DFT results

When the second intermediate in the aqueous cleavage of the Si-Si bond of Si(SiH3)(OH)2-SiH3 (a cluster model of silicon) by HF2⁻ (3 further explicit waters, etchant at 1 mol/L, associative path; at this point: with the bond broken and a new group on the center) is calculated with B3LYP-D4/C-PCM, the Si–Si distance to the leaving group is 4.148 Å, the Si–F bond distance (new bond) is 1.631 Å and the entering group–reaction centre–leaving group bond angle is 142 degrees.

When the first transition state in the aqueous cleavage of the Si-Si bond of Si(OH)2-Si on an edge of a ten-atom cage cut from silicon and capped with H, as on a (100) face (a cluster model of silicon) by water (3 further explicit waters, in pure water, direct path with no adduct; at this point: Si-O forms, Si-Si breaks and H transfer) is calculated with B3LYP-D4/C-PCM, the Si–Si distance to the leaving group is 3.294 Å, the imaginary frequency magnitude is 504 cm-1, the forming Si–O bond distance is 1.723 Å and the entering group–reaction centre–leaving group angle is 172 degrees.

When the first transition state in the aqueous cleavage of the Si-Si bond of Si(SiH3)(OH)2-SiH3 (a cluster model of silicon) by two HF (3 further explicit waters, etchant at 1 mol/L, its parts already together, associative path; at this point: Si-F forms and 3 H transfers) is calculated with B3LYP-D4/C-PCM, the Si–Si distance to the leaving group is 2.349 Å, the imaginary frequency magnitude is 80 cm-1, the forming Si–F bond distance is 2.191 Å and the entering group–reaction centre–leaving group angle is 79 degrees.

We ran B3LYP-D4/C-PCM on the fourth transition state in the aqueous oxidation of the Si-Si bond of SiH(SiH3)F-SiH3 (a cluster model of silicon) by HO2⁻ (3 further explicit waters, etchant at 1 mol/L, multistep oxidation; at this point: Si-O forms, Si-Si breaks, O-O breaks and H transfer) and found that its Si–Si distance to the leaving group is 2.471 Å and its imaginary frequency magnitude is 387 cm-1.

We ran B3LYP-D4/C-PCM on the transition state in the aqueous oxidation of the Si-Si bond of SiH2-SiH2 in the ring SiH2(SiH2)3 (a cluster model of amorphous silicon) by H2O2 (3 further explicit waters, etchant at 1 mol/L, one-step oxidation; at this point: 2 Si-O bonds form, Si-Si breaks, O-O breaks and 3 H transfers) and found that its Si–Si distance to the leaving group is 2.486 Å, its imaginary frequency magnitude is 466 cm-1, its forming Si–O bond distance is 1.815 Å and its entering group–reaction centre–leaving group angle is 74 degrees.

We ran B3LYP-D4/C-PCM on the second transition state in the aqueous oxidation of the Si-Si bond of SiHF-Si on an edge of a ten-atom cage cut from silicon and capped with H, as on a (100) face (a cluster model of silicon) by H2O2 (3 further explicit waters, etchant at 1 mol/L, multistep oxidation; at this point: Si-O forms, Si-Si breaks, O-O breaks and 2 H transfers) and found that its Si–Si distance to the leaving group is 2.464 Å and its imaginary frequency magnitude is 538 cm-1.

When the second transition state in the aqueous oxidation of the Si-Si bond of Si(OH)-Si under the dimer of a nine-atom cage cut from Si(100) and capped with H (a cluster model of silicon) by HO2⁻ (3 further explicit waters, etchant at 1 mol/L, multistep oxidation; at this point: Si-O forms, Si-Si breaks, O-O breaks and H transfer) is calculated with B3LYP-D4/C-PCM, the Si–Si distance to the leaving group is 2.565 Å and the imaginary frequency magnitude is 386 cm-1.

When SiH2(OH)-Si(SiH3)2GeH3 dissolved in water (before any attack on the bond shown by the dash) is calculated with B3LYP-D4/C-PCM, the Si–Si distance to the leaving group is 2.344 Å.